| Formula | Symmetry | Functional | Frequency of the lowest Γ-point optical mode (negative values denote imaginary frequencies) [cm-1] |
|---|---|---|---|
| OsTlOCl4 | C2/m | rVV10 | 40.21 |
| Sc2Co3Ga | R-3m | HSE06 | 92.44 |
| L10 VPt | - | HSE12s+SOC | 179.8 |
| TiAgZnAl | F-43m | HSE06 | 127.0 |